Calculated properties

At the r2SCAN level, an O atom (bonded to 4 In; 3.65 Å from the defect) at interstitial H (charge +1; as a hydroxyl; nearest metals Zn at 2.4 Å, In at 2.7 Å, In at 2.9 Å, Zn at 2.9 Å and In at 2.9 Å) in amorphous InGaZnO4 (remark: such values missed their lab check; a learned potential made the glass; includes a lasting rearrangement of the glass; the sign means little, as η is near 1) shows a quadrupole coupling C_Q of ¹⁷O of 2.50 MHz and a field-gradient asymmetry η of 0.90.